First-principles data

compound, space group, method, Hill shear modulus [GPa], polycrystalline Young's modulus (Hill) [GPa], C11 [GPa], C12 [GPa], C13 [GPa], C33 [GPa]
trigonal BaSnCu₂P₂, "P3̄m1, trigonal", SevenNet-0 (machine-learned potential), 25.34, 68.18, 121.1, 70.10, 50.37, 91.38